{"formula": "Pd9CuBi2", "sg": "P4/mmm", "case": "Co substituting for Pd (site 4 of 4), 1 in 18", "xc": "GGA-PBEsol", "a [Å]": 3.992, "c lattice constant [Å]": 11.80, "average bond length at the dopant site (12 nearest neighbors) [Å]": 2.756, "relative change in volume per atom [%]": -0.806}